DFT results

Task: estimate the r²SCAN result for a Zn atom (with a share of the trapped electrons; neighbours O at 2.06, 2.09 and 2.10 Å; nearest metal Ga at 2.41 Å; 1.31 Å from the defect) at an O vacancy (charge 0; the missing O was bonded to 2 Ga and 1 Zn; nearest metals Zn at 1.3 Å, Ga at 1.6 Å, Ga at 2.8 Å, Ga at 3.2 Å and Ga at 3.5 Å) in amorphous ternary oxide containing gallium and zinc in a mole ratio of 2 to 1 (remark: such values missed their lab check; a learned potential made the glass; includes a lasting rearrangement of the glass).
Answer: ⁶⁷Zn quadrupolar coupling constant C_Q -18.1 MHz and EFG asymmetry parameter η 0.36

Q: What does LAK on r²SCAN geometries give for a Zn atom (bonded to 3 O; 3.01 Å from the defect) at an O vacancy holding one H (charge -1; as H on metal; the missing O was bonded to 1 In, 1 Ga and 2 Zn; nearest metals In at 1.7 Å, Zn at 2.1 Å, Zn at 2.2 Å, Ga at 2.6 Å and Ga at 3.5 Å) in a-In–Ga–Zn–O with cation ratio In:Ga:Zn = 1:1:2 (remark: such values missed their lab check; a learned potential made the glass; metals trap two of the electrons, and in HSE06 such forms are almost never as stable as charge +1)?
A: The ⁶⁷Zn quadrupolar coupling constant C_Q is 54.9 MHz.

Task: estimate the HSE06 on r²SCAN geometries result for a Zn atom (bonded to 5 O; to 4 O without the defect; 3.38 Å from the defect) at interstitial H (charge -1; as H on metal; nearest metals Zn at 1.7 Å, In at 1.9 Å, Zn at 2.2 Å, In at 2.5 Å and Zn at 2.9 Å) in amorphous ternary oxide containing indium and zinc in a mole ratio of 1 to 3 (remark: such values missed their lab check; a learned potential made the glass; usually not the lowest form at this charge).
Answer: ⁶⁷Zn quadrupolar coupling constant C_Q 24.6 MHz

Task: estimate the HSE06 on r²SCAN geometries result for a Zn atom (bonded to 4 O; 3.54 Å from the defect) at an O vacancy with one H 2.4 Å away (charge -1; as H on metal; the missing O was bonded to 1 Ga and 3 Zn; the metals nearest to the vacant site are Zn at 1.6 Å, Ga at 1.8 Å, Zn at 2.0 Å, Zn at 2.5 Å and Zn at 3.5 Å) in amorphous ternary oxide containing gallium and zinc in a mole ratio of 1 to 2 (remark: such values missed their lab check; a learned potential made the glass; metals trap two of the electrons, and in HSE06 such forms are almost never as stable as charge +1).
Answer: ⁶⁷Zn quadrupolar coupling constant C_Q -21.4 MHz

Q: What does HSE06 on r²SCAN geometries give for a Zn atom (bonded to 4 O at 1.94 to 2.12 Å) in amorphous In-Ga-Zn oxide (In:Ga:Zn = 3:2:1) (defect-free, quenched sample 3) (remark: such values missed their lab check; a learned potential made the glass; the sign means little, as η is near 1)?
A: The ⁶⁷Zn quadrupolar coupling constant C_Q is -25.3 MHz.

Q: What does r²SCAN give for a Zn atom (bonded to 4 O; 3.25 Å from the defect) at an O vacancy holding one H (charge +1; as H on metal; the missing O was bonded to 3 In; nearest metals In at 2.0 Å, In at 2.1 Å, In at 2.4 Å, Ga at 3.1 Å and Zn at 3.3 Å) in a-In–Ga–Zn–O with cation ratio In:Ga:Zn = 2:3:1 (remark: such values missed their lab check; a learned potential made the glass)?
A: The ⁶⁷Zn quadrupolar coupling constant C_Q is 26.3 MHz and the EFG asymmetry parameter η is 0.83.

Q: What does r²SCAN give for a Zn atom (neighbours O at 1.89, 1.94, 1.96 and 2.06 Å; nearest metal In at 2.97 Å; 2.29 Å from the defect) at interstitial H (charge +1; as a hydroxyl; nearest metals Zn at 2.3 Å, Zn at 2.5 Å, In at 2.6 Å, In at 2.8 Å and In at 2.8 Å) in a-In–Ga–Zn–O with cation ratio In:Ga:Zn = 3:1:1 (remark: such values missed their lab check; a learned potential made the glass; includes a lasting rearrangement of the glass)?
A: The ⁶⁷Zn quadrupolar coupling constant C_Q is 32.1 MHz and the EFG asymmetry parameter η is 0.60.

Task: estimate the LAK on r²SCAN geometries result for a Zn atom (bonded to 3 O; to 4 O without the defect; 2.65 Å from the defect) at an O vacancy holding two H (charge 0; as two H on metals; the missing O was bonded to 2 In and 1 Zn; nearest metals Zn at 2.0 Å, In at 2.1 Å, Zn at 2.9 Å, In at 3.1 Å and Zn at 3.4 Å) in a-In–Ga–Zn–O with cation ratio In:Ga:Zn = 2:1:2 (remark: such values missed their lab check; a learned potential made the glass; includes a lasting rearrangement of the glass).
Answer: ⁶⁷Zn quadrupolar coupling constant C_Q 46.8 MHz

Task: estimate the HSE06 on r²SCAN geometries result for a Zn atom (bonded to 4 O; 2.36 Å from the defect) at an O vacancy (charge 0; the missing O was bonded to 1 Ga and 3 Zn; nearest metals Zn at 1.6 Å, Ga at 1.6 Å, Zn at 2.4 Å, Zn at 2.4 Å and Ga at 3.2 Å) in amorphous ternary oxide containing gallium and zinc in a mole ratio of 1 to 5 (remark: such values missed their lab check; a learned potential made the glass).
Answer: ⁶⁷Zn quadrupolar coupling constant C_Q 32.4 MHz

Task: estimate the HSE06 on r²SCAN geometries result for a Zn atom (bonded to 5 O; 3.20 Å from the defect) at an O vacancy with one H 2.7 Å away (charge -1; as H on metal; the missing O was bonded to 2 In and 2 Zn; the metals nearest to the vacant site are In at 1.7 Å, Zn at 1.9 Å, In at 2.0 Å, Zn at 2.7 Å and Ga at 3.6 Å) in a-In–Ga–Zn–O with cation ratio In:Ga:Zn = 5:1:6 (remark: such values missed their lab check; a learned potential made the glass; it may ionize in a larger cell; metals trap two of the electrons, and in HSE06 such forms are almost never as stable as charge +1).
Answer: ⁶⁷Zn quadrupolar coupling constant C_Q 14.6 MHz

Q: What does r²SCAN give for a Zn atom (neighbours O at 1.89, 1.92, 1.99 and 2.03 Å; nearest metal Zn at 2.68 Å; 2.38 Å from the defect) at interstitial H (charge +1; as a hydroxyl; nearest metals Zn at 2.4 Å, Zn at 2.4 Å, Zn at 2.5 Å, Zn at 2.6 Å and In at 2.6 Å) in amorphous In-Zn oxide (In:Zn = 1:2) (remark: such values missed their lab check; a learned potential made the glass)?
A: The ⁶⁷Zn quadrupolar coupling constant C_Q is -21.7 MHz and the EFG asymmetry parameter η is 0.78.

Task: estimate the LAK on r²SCAN geometries result for a Zn atom (bonded to 4 O and 1 H; to 4 O without the defect; 1.94 Å from the defect) at interstitial H (charge -1; as H on metal; nearest metals Zn at 1.7 Å, Zn at 1.9 Å, In at 2.3 Å, Ga at 2.4 Å and Zn at 3.1 Å) in a-In–Ga–Zn–O with cation ratio In:Ga:Zn = 5:1:3 (remark: such values missed their lab check; a learned potential made the glass; usually not the lowest form at this charge).
Answer: ⁶⁷Zn quadrupolar coupling constant C_Q 21.5 MHz

Q: What does HSE06 on r²SCAN geometries give for a Zn atom (with a share of the trapped electrons; neighbours O at 1.94, 1.94 and 2.37 Å; nearest metal Ga at 2.36 Å; 1.82 Å from the defect) at an O vacancy with one H 4.0 Å away (charge -1; as H on metal; the missing O was bonded to 2 Ga and 2 Zn; the metals nearest to the vacant site are Ga at 1.3 Å, Zn at 1.8 Å, Zn at 2.0 Å, Zn at 3.1 Å and Ga at 3.6 Å) in a-In–Ga–Zn–O with cation ratio In:Ga:Zn = 1:3:6 (remark: such values missed their lab check; a learned potential made the glass; metals trap two of the electrons, and in HSE06 such forms are almost never as stable as charge +1; includes a lasting rearrangement of the glass)?
A: The ⁶⁷Zn quadrupolar coupling constant C_Q is 39.9 MHz and the EFG asymmetry parameter η is 0.67.

Task: estimate the HSE06 on r²SCAN geometries result for a Zn atom (neighbours O at 2.00, 2.02 and 2.08 Å; H at 1.67 Å; nearest metal Zn at 2.58 Å; 1.67 Å from the defect) at an O vacancy holding one H (charge -1; as H on metal; the missing O was bonded to 4 Zn; nearest metals Zn at 1.7 Å, Zn at 1.8 Å, Zn at 1.9 Å, Zn at 2.1 Å and Zn at 3.2 Å) in amorphous ternary oxide containing indium and zinc in a mole ratio of 1 to 5 (remark: such values missed their lab check; a learned potential made the glass; it may ionize in a larger cell; metals trap two of the electrons, and in HSE06 such forms are almost never as stable as charge +1).
Answer: ⁶⁷Zn quadrupolar coupling constant C_Q -9.3 MHz and EFG asymmetry parameter η 0.53

Task: estimate the r²SCAN result for a Zn atom (neighbours O at 1.93, 1.97, 2.23 and 2.35 Å; H at 1.66 Å; nearest metal Ga at 2.76 Å; 1.66 Å from the defect) at interstitial H (charge -1; as H on metal; nearest metals Zn at 1.7 Å, Ga at 1.8 Å, Zn at 2.6 Å, Ga at 2.7 Å and Zn at 2.7 Å) in amorphous ternary oxide containing gallium and zinc in a mole ratio of 1 to 1 (remark: such values missed their lab check; a learned potential made the glass; usually not the lowest form at this charge).
Answer: ⁶⁷Zn quadrupolar coupling constant C_Q -22.7 MHz and EFG asymmetry parameter η 0.86

Q: What does HSE06 on r²SCAN geometries give for a Zn atom (bonded to 4 O; to 5 O without the defect; 3.16 Å from the defect) at an O vacancy holding one H (charge -1; as H on metal; the missing O was bonded to 4 In; nearest metals In at 2.0 Å, In at 2.2 Å, In at 2.3 Å, In at 2.4 Å and Zn at 3.3 Å) in amorphous ternary oxide containing indium and zinc in a mole ratio of 5 to 1 (remark: such values missed their lab check; a learned potential made the glass; it may ionize in a larger cell; metals trap two of the electrons, and in HSE06 such forms are almost never as stable as charge +1)?
A: The ⁶⁷Zn quadrupolar coupling constant C_Q is 42.5 MHz.